DFT results

Compound; Symmetry; Case; Method; Remark; Result
Sr-Pt-Al compound Sr2Pt2Al; Immm; -; DFT (PBEsol); -; magnetic moment 0.00 μ_B/atom
magnesium palladium oxide (Mg2PdO4); Imma; -; DFT (r2SCAN); -; "density ρ 4.77 g/cm^3; decomposition energy ΔE_d (compound minus competing phases) 17 meV per atom; atomization energy per atom 4.63 eV/atom"
HgCuAgGeS4; I-4; substitutional Ni impurity at the Cu site (NiCu); the study of a defect (r2SCAN, against HSE06's band edges); -; defect formation energy (DFE) with E_F at the center of the band gap, under defect-favoring growth conditions 0.23 eV
ordered Hg0.25Zn0.75O; C2; -; r2SCAN+rVV10; -; formation energy from the elements -1.31 eV/atom
Ag3Bi4O12; Im-3; -; DFT (r2SCAN); -; cell volume per atom 14.6 Å^3/atom
magnesium hafnium nitride (MgHf4N5); I4/m; (310) slab; DFT (r2SCAN); -; electron work function 1.94 eV
lanthanum bismuth gallium oxide (LaBiGa2O6); Cmc21; -; DFT (r2SCAN); -; "energy separation to the next conduction band at the CBM 0.71 eV; closest approach in energy of the top valence band to the next lower band around the VBM 0.39 eV; effective hole mass m_h* along the direction of smallest mass 2.81 m₀; largest principal effective mass of holes 4.53 m₀; energy separation between the VBM and the opposite-spin valence band edge 0.00 eV; energy separation between the highest and second-highest valence bands at the VBM k-point 0.56 eV"
LiRh2Al; Fm-3m; -; DFT (r2SCAN); -; cell volume per atom 12.7 Å^3/atom
lanthanum carbide (La4C9); I-43d; -; r2SCAN, with faces that a learned potential relaxed and DFT didn't; -; nanoparticle formation energy ΔE_f at a size of 5 nm, using slab models relaxed only with a machine-learned interatomic potential -0.118 eV/atom
rubidium tin arsenide (RbSn2As2); C2/m; -; r2SCAN+rVV10; -; cell volume per atom 29.3 Å^3/atom
rubidium aluminum chloride (RbAlCl4); Pnma; -; hybrid DFT (HSE06); -; calculated E_g 6.86 eV
Mg2C; Fm-3m; -; a search for surface states (r2SCAN); -; "calculated intrusion of empty surface bands into the bulk gap 0.00 eV; calculated intrusion of filled surface bands into the bulk gap 0.04 eV; calculated part of the energy gap E_g taken up by surface states 0.04 eV"
Lu-Rh-Cd compound LuRh2Cd2; I4/mmm; (001) slab; DFT (r2SCAN); -; electron work function 3.63 eV
hafnium titanium nitride (HfTi2N3); P63/mmc; -; DFT (r2SCAN); -; "shear modulus of elasticity 184 GPa; elastic modulus (E) 454 GPa"
PbBi6O20P4; P-1; (001) slab, against: InP; band alignment (HSE06, as a correction to r2SCAN); about 0.9 eV more on a face of like energy; barrier height for electron injection from InP (HSE06) 1.68 eV
half-Heusler NiScSb; -; -; r2SCAN+rVV10; -; bulk elastic modulus 116 GPa
Mn5SiB2; I4/mcm; (001) slab; DFT (r2SCAN); -; electron work function 4.60 eV
zirconium niobium nitride (ZrNb3N4); Pm-3m; -; DFT (r2SCAN); -; bulk elastic modulus 307 GPa
YOsAl2; Cmcm; -; DFT (r2SCAN); -; bulk elastic modulus 89 GPa
Cs16Li16Co7O32S; P1; -; r2SCAN+U; -; formation energy from the elements -1.66 eV/atom
GaIn5Zn6As6Te6; P1; (3-23) slab; r2SCAN+rVV10; -; γ_surf 0.57 J m-2
Rh-Pt-Cu compound RhPt4Cu2; R-3m; (0001) slab, slab: large; learned potential, on a structure that it relaxed and DFT didn't; -; "ML-potential ΔE_ads(OH) on the ML-relaxed, not DFT-relaxed, structure 1.47 eV; ML-potential ΔE_ads(OOH) on the ML-relaxed, not DFT-relaxed, structure 4.82 eV; MLIP adsorption energy difference (OH minus OOH) on an MLIP-relaxed structure without DFT relaxation -3.35 eV"
sodium vanadium selenide (Na3VSe4); P212121; -; hybrid DFT (HSE06); -; calculated smallest valence-to-conduction band separation at the same k-point 1.97 eV
indium vanadium oxide (InVO3); Pnma; -; r2SCAN+U; -; "density ρ 6.54 g/cm^3; decomposition energy ΔE_d (compound minus competing phases) 56 meV per atom"